Computed values

* a-In–Ga–Zn–O with cation ratio In:Ga:Zn = 2:2:1, O atom (bonded to 4 In; 3.73 Å from the defect) at interstitial H (charge +1; as a hydroxyl; nearest metals Ga at 2.5 Å, Ga at 2.5 Å, In at 2.6 Å, Ga at 2.7 Å and In at 3.1 Å): HSE06 on r2SCAN geometries (remark: such values missed their lab check; a learned potential made the glass) ¹⁷O C_Q -3.04 MHz
* the aqueous reaction HF + SiH2F(SiH3) → SiH2F2 + SiH4, undissociated molecules at 1 mol/L in pure water, no explicit solvent: DLPNO-CCSD(T)/CBS//B3LYP-D4 plus ωB97M-V/SMD solvation (remark: checked against only a few measurements; the continuum hydrates HF too weakly) ΔG_rxn at 25 °C -144.3 kJ mol⁻¹
* amorphous SiO₂ surface with an OH density of 4.1 nm⁻², reaction O-H* + TaCl5 → O-TaCl4* + HCl, 1.45 nm² periodic slab, gas held at 10 Pa: transition-state theory on optB88-vdW//r2SCAN+rVV10 (remark: r2SCAN+rVV10 missed its lab check on sticking probabilities; a lower path may exist; one patch of a glass that a learned potential made; the saddle may be that of another motion; the slab has a lower form) log10 of the site-normalised net rate (s⁻¹) at 150 °C, parallel reactions not considered 4.1, log10 of the site-normalised net rate (s⁻¹) at 250 °C, parallel reactions not considered 4.1, log10 of the site-normalised net rate (s⁻¹) at 350 °C, parallel reactions not considered 4.0, log10 of the site-normalised net rate (s⁻¹) at 450 °C, parallel reactions not considered 3.9
* OH-terminated disordered RuO₂ layer on Ru(0001) at 3.8 OH/nm², modelling native ruthenium oxide, reaction [C6H6N]* + HfCl4 → Cl* + [C6H6N]HfCl3 at a full inhibitor layer of aniline (bound by aniline + OH* → C6H6N* + H2O; 3.8 per nm²), 1.57 nm² periodic slab, gas held at 10 Pa: transition-state theory on rev-vdW-DF2//r2SCAN+rVV10 (remark: not checked against measurements; from a constrained structure, not a true saddle; its electronic state is in doubt; one patch of a glass that a learned potential made; the products lie above the transition state; with estimated vibrations) log10 of the site-normalised net rate (s⁻¹) at 150 °C, parallel reactions not considered -10.2, log10 of the site-normalised net rate (s⁻¹) at 250 °C, parallel reactions not considered -8.6, log10 of the site-normalised net rate (s⁻¹) at 350 °C, parallel reactions not considered -7.5
* model 2 of an O vacancy with added 2 F near the a-SiO₂/a-InGaZnO₄ interface, d_int = 1.8 Å (in a-SiO₂, from interface #2): r²SCAN (remark: one site in one model; shallow levels aren't counted) stable charge state q for any EF in the a-InGaZnO₄ gap 0.00 e
* MoO2(acac)2 adsorbed on Mo(110) precovered with 11.4 Si per nm², 1.75 nm² cell, acac: acetylacetonate: r2SCAN+rVV10//rev-vdW-DF2 (remark: the same calculation in rev-vdW-DF2 missed its lab check on clean surfaces) adsorbate binding energy (negative = attractive) -3.90 eV
* H at an interstitial site in amorphous In-Ga-Zn oxide (In:Ga:Zn = 5:1:6 at. ratio), 162-atom supercell, sample 6: HISS (remark: a learned potential made the glass; the activation energy is too high, to judge by measurements) effective long-range hopping barrier with the deepest site as energy zero, charge +1 1.32 eV
* interstitial H at the Σ3 (112)[1-10] symmetric tilt grain boundary in fluorite CoSi2, one solute per 1.04 nm² of boundary area: r²SCAN (remark: not checked against measurements) segregation energy at the most stable site, relative to an interstitial site in bulk CoSi₂ (negative = favourable) -0.46 eV